Simulation summary

Q: What does LDA on PBEsol geometries give for randomly placed interstitial O atoms in Al3Nb (I4/mmm) (D022 structure, 12.0 per 100 lattice sites)?
A: The DOS at EF is 0.16 states/(eV atom).